When interstitial H (3.2 Å into the electrode from the electrode's outer plane; nearest its centre are H at 0.0 Å, Ti at 1.8 Å and Ti at 1.8 Å) in a stack of TiN(001)/a-HfO2/TiN(001) stack with 5.2 extra O atoms per nm² is calculated with PBEsol on r2SCAN geometries (remark: atoms' shifts narrowly missed their lab check; one small model of the interface; the stack has a lower, rebuilt form), the defect-induced Ti 2p BE shift without final-state effects (mean of 2 atoms 3.5 Å from the defect center) is 0.04 eV.